Computed values

DD-PBE0 on HSE06 geometries gives a vacancy–scandium defect pair (Vac_N–Sc_Al) in AlN (aluminum nitride) (net charge -1, S = 1 spin state, roughly Cs-symmetric) a net unpaired spin on all aluminum atoms combined of 0.92 electrons, a net unpaired spin on all nitrogen atoms combined of 0.42 electrons and a net unpaired spin on all scandium atoms combined of 0.66 electrons.
HSE06 predicts that Ca on Al's site in α-Al2O3 in R-3c (charge 0, spin 1/2, about C1 symmetry) has a net unpaired spin on all aluminum atoms combined of -0.01 electrons, a net unpaired spin on all calcium atoms combined of 0.01 electrons and a net unpaired spin on all oxygen atoms combined of 1.00 electrons.